Calculated properties

With r2SCAN, we obtain for AgAu4Ni in P4/mmm, #123 (+1.5% shear strain between [100] and [001]) a lowest zone-center optical phonon frequency (negative if imaginary) of 45.37 cm-1. Calculations on HfTiSi in P4/nmm with PET-OMat-S (machine-learned potential) yield a lowest zone-center optical phonon frequency (negative if imaginary) of 98.39 cm-1. Calculations on PbBe3TeSSe2 in Cm with PBEsol yield a lowest zone-center optical phonon frequency (negative if imaginary) of 73.36 cm-1, a ⟨ε∞⟩ of 9.362 and a directionally averaged long-wavelength refractive index of 3.060. With r2SCAN, we obtain for BeBiO3 in R3 a lowest zone-center optical phonon frequency (negative if imaginary) of 59.09 cm-1, a ⟨ε∞⟩ of 5.712 and a directionally averaged long-wavelength refractive index of 2.390. Calculations on MoTiSiGe3 in C2 with HSE06 yield a lowest zone-center optical phonon frequency (negative if imaginary) of 123.4 cm-1. With PBEsol, we obtain for AlInS3 in R3c, #161 (-4.5% uniaxial strain along [0001]) a lowest zone-center optical phonon frequency (negative if imaginary) of 86.29 cm-1, a mean κ_lat (T = 300 K) of 4.294 W/mK, a κ_lat ⊥ c at 300 K of 3.893 W/mK, a lattice thermal conductivity parallel to c (300 K) of 5.095 W/mK and an isotopically pure lattice thermal conductivity κ_pure at 300 K, averaged over x, y and z of 4.304 W/mK. With PBEsol, we obtain for MoCr7 in I4/mmm (+2% biaxial strain in the (001) plane) a lowest zone-center optical phonon frequency (negative if imaginary) of 160.8 cm-1. Calculations on Pt9NiMn2 in P-3m1, #164 with r2SCAN yield a lowest zone-center optical phonon frequency (negative if imaginary) of -33.73 cm-1. With HSE06, we obtain for SnAlCuSe4 in I-4, #82 (-1% biaxial strain in the (001) plane) a lowest zone-center optical phonon frequency (negative if imaginary) of 65.33 cm-1. With PBEsol, we obtain for CuAuMg4 in I422, #97 a lowest zone-center optical phonon frequency (negative if imaginary) of 107.9 cm-1, a basal-plane resistivity due to electron-phonon scattering at 300 K of 5.212 μΩ-cm, a phonon-limited resistivity along the c axis at 300 K of 6.321 μΩ-cm, an electron-phonon mass enhancement parameter λ of 0.252 and an electronic MFP λe (T = 300 K) of 20.34 nm. With PBEsol, we obtain for Sn2Hf in Cmcm, #63 a lowest zone-center optical phonon frequency (negative if imaginary) of 60.74 cm-1. With PBEsol, we obtain for Ga2Co2Ge in P-3m1, #164 a lowest zone-center optical phonon frequency (negative if imaginary) of 143.4 cm-1, a basal-plane resistivity due to electron-phonon scattering at 300 K of 11.12 μΩ-cm, a phonon-limited resistivity along the c axis at 300 K of 16.13 μΩ-cm, an electron-phonon mass enhancement parameter λ of 0.224 and an electronic MFP λe (T = 300 K) of 8.843 nm. Calculations on Al4As3Sb in Amm2 with PET-MAD-S 1.6 (machine-learned potential) yield a lowest zone-center optical phonon frequency (negative if imaginary) of 57.61 cm-1, a mean κ_lat (T = 300 K) of 42.59 W/mK and an isotopically pure lattice thermal conductivity κ_pure at 300 K, averaged over x, y and z of 43.19 W/mK. Calculations on Al2In in R-3m, #166 with PBEsol yield a lowest zone-center optical phonon frequency (negative if imaginary) of 157.5 cm-1. With r2SCAN, we obtain for kagome iron monogermanide a lowest zone-center optical phonon frequency (negative if imaginary) of 113.7 cm-1. Calculations on GaAgCd2Te4 in I-42m, #121 (on the lattice of Mg2AgGaTe4) with r2SCAN yield a lowest zone-center optical phonon frequency (negative if imaginary) of 29.29 cm-1. Calculations on CsCl-type cobalt monosilicide (+6.75% shear strain between [001] and [110]) with r2SCAN yield a lowest zone-center optical phonon frequency (negative if imaginary) of 221.5 cm-1. Calculations on D022 TaPd3 in I4/mmm (-1.5% biaxial strain in the (001) plane) with CHGNet 0.3.0 (machine-learned potential) yield a lowest zone-center optical phonon frequency (negative if imaginary) of 65.46 cm-1. With r2SCAN, we obtain for Ni10SnMn in C2/m, #12 a lowest zone-center optical phonon frequency (negative if imaginary) of 101.6 cm-1. Calculations on BaZnTe2O7 in Ama2 (at 5 GPa) with PBEsol yield a lowest zone-center optical phonon frequency (negative if imaginary) of 61.67 cm-1, a ⟨ε∞⟩ of 4.570 and a directionally averaged long-wavelength refractive index of 2.138. Calculations on sulphuryl chloride in Fdd2, #43 (at 4 GPa) with rVV10 yield a lowest zone-center optical phonon frequency (negative if imaginary) of -54.66 cm-1. Calculations on SrSiP in P4/nmm with PBEsol yield a lowest zone-center optical phonon frequency (negative if imaginary) of -89.09 cm-1. With r2SCAN, we obtain for ZnW2O4 in Fd-3m, #227 (-2.25% biaxial strain in the (111) plane, other dimensions held) a lowest zone-center optical phonon frequency (negative if imaginary) of -408.1 cm-1. Calculations on FeLaBa2O6 in Fm-3m, #225 with SevenNet-0 (machine-learned potential) (remark: not the ground state) yield a lowest zone-center optical phonon frequency (negative if imaginary) of 31.20 cm-1.